Within VASP (LDA), 30-nm-thick silicon film containing 1×10²¹ arsenic atoms/cm³ on a wafer with 1×10¹⁷ boron atoms/cm³ after 0.0025 seconds at 1250 °C with 2 times as many interstitials is found to have an extent of dopant drive-in of 2.79 nm, a resistance per square of 185 Ω/sq, an inverse slope of the doping profile at the junction of 0.308 nm/decade and an electrically active surface concentration of 25.1 10¹⁹ cm⁻³. Si:P (45 nm, 4×10²⁰ cm⁻³) on Si:In (1×10¹⁸ cm⁻³) annealed for 0.008 s at 1200 °C was studied in VASP (LDA), where its extent of dopant drive-in equals 8.21 nm, its resistance per square equals 109 Ω/sq, its inverse slope of the doping profile at the junction equals 1.07 nm/decade and its electrically active surface concentration equals 33.3 10¹⁹ cm⁻³. Si:P (35 nm, 2×10²⁰ cm⁻³) on Si:B (1×10¹⁸ cm⁻³) annealed for 3 s at 1000 °C was studied in VASP (r2SCAN) with the Fermi model, where its extent of dopant drive-in equals 18.0 nm, its resistance per square equals 195 Ω/sq, its inverse slope of the doping profile at the junction equals 1.68 nm/decade and its electrically active surface concentration equals 14.0 10¹⁹ cm⁻³. 20 nm Si layer doped with 1×10²¹ cm⁻³ P on a substrate doped with 1×10¹⁷ cm⁻³ Ga after annealing at 1150 °C for 0.05 s was studied in our DFT code (PBEsol), where its extent of dopant drive-in equals 11.7 nm, its resistance per square equals 210 Ω/sq, its inverse slope of the doping profile at the junction equals 0.870 nm/decade and its electrically active surface concentration equals 32.5 10¹⁹ cm⁻³.